First-principles data

Task: estimate the DFT-r2SCAN result for F_O in amorphous In-Ga-Zn-O (In:Ga:Zn = 1:2:1) (O site, d(Zn–O) = 1.87, 1.91 Å and d(In–O) = 1.99 Å in the defect-free cell) (remark: a learned potential made the glass; not checked against measurements; one site in one model).
Answer: energy of reaction of ½F2 with the oxygen vacancy of charge 0 to give a filled site of charge +1 (Fermi level at the bottom of the conduction band, negative if energetically favourable) -4.14 eV and energy of reaction of ½F2 with the oxygen vacancy of charge +2 to give a filled site of charge +1 (Fermi level at the bottom of the conduction band, negative if energetically favourable) -4.78 eV

Q: What does DD-PBE0 give for Cl on O's site in amorphous InGaZnO4 of low density (5.53 g/cm³) (mean over sites) (remark: a learned potential made the glass; not checked against measurements; the sites that gave a value needn't be typical)?
A: The energy of reaction of ½Cl2 with the oxygen vacancy of charge 0 to give a filled site of charge +1 (Fermi level at the bottom of the conduction band, negative if energetically favourable) is -1.29 eV and the energy of reaction of ½Cl2 with the oxygen vacancy of charge +2 to give a filled site of charge +1 (Fermi level at the bottom of the conduction band, negative if energetically favourable) is -2.42 eV.

Task: estimate the DFT-r2SCAN result for N_O in amorphous In-Ga oxide (In:Ga = 1:2) (first coordination shell of the O site before defect formation: Ga 1.85 Å, In 2.12 Å, In 2.19 Å, Ga 2.21 Å) (remark: a learned potential made the glass; not checked against measurements, and a related check on crystals missed; one site in one model).
Answer: energy of reaction of ½N2 with the oxygen vacancy of charge 0 to give a filled site of charge -1 (Fermi level at the bottom of the conduction band, negative if energetically favourable) -0.85 eV and energy of reaction of ½N2 with the oxygen vacancy of charge +2 to give a filled site of charge -1 (Fermi level at the bottom of the conduction band, negative if energetically favourable) -1.22 eV

Task: estimate the HISS result for F on O's site in amorphous In-Ga-Zn oxide (In:Ga:Zn = 2:1:2) (at an O site originally bonded to Ga at 1.82 Å, Ga at 1.85 Å, Zn at 1.98 Å) (remark: a learned potential made the glass; not checked against measurements; one site in one model).
Answer: energy of reaction of ½F2 with the oxygen vacancy of charge 0 to give a filled site of charge +1 (Fermi level at the bottom of the conduction band, negative if energetically favourable) -4.73 eV and energy of reaction of ½F2 with the oxygen vacancy of charge +2 to give a filled site of charge +1 (Fermi level at the bottom of the conduction band, negative if energetically favourable) -4.58 eV